[r²SCAN+rVV10] C16H32Cl2Ga2N2O2 (space group P-1): electron density-of-states effective mass = 8.4 mₑ, effective density of states in the conduction band at 300 K = 6.1e+20 cm^-3, energy difference between the first and second conduction bands = 0.14 eV, hole mass = 12 mₑ, hole density-of-states effective mass = 10 mₑ, 300 K effective density of valence-band states N_V = 8.3e+20 cm^-3
[r²SCAN+rVV10] triclinic C24H40N2O4 (space group P-1): hole effective mass at 22 degrees from the crystallographic a direction = 8.4 mₑ, hole effective mass along a direction 4° from [10−1] = 24 mₑ, hole effective mass at 17° from the normal to the ac plane = 44 mₑ
[r²SCAN] cubic Ba2PbZrO6 (space group Fm-3m): conduction-band effective mass = 0.39 mₑ
[r²SCAN+rVV10] orthorhombic LaCrSb3 (lanthanum chromium triantimonide) (space group Pbcm): volume per atom = 25.9 Å³ per atom
[r²SCAN] hexagonal Ti3S4 (space group P63/m): average atomic basin volume of titanium from Bader analysis = 9.4 Å^3, average atomic basin volume of sulfur from Bader analysis = 24.0 Å^3
[r²SCAN] monoclinic CuAlI2Br2 (space group C2): r2SCAN-calculated gap in the absence of spin-orbit effects = 3.01 eV
[r²SCAN] AgCdAsO4 (space group Fdd2): electric field gradient V_zz at Ag = -9.98 ×10²¹ V/m², EFG asymmetry parameter η at the Ag site = 0.67, electric field gradient V_zz at Cd = 7.94 ×10²¹ V/m², EFG asymmetry parameter η at the Cd site = 0.85, electric field gradient V_zz at As = 3.07 ×10²¹ V/m², EFG asymmetry parameter η at the As site = 0.05
[r²SCAN] VFePt6 (space group P4/mmm): m(V) = 1.49 μB, m(Fe) = 3.61 μB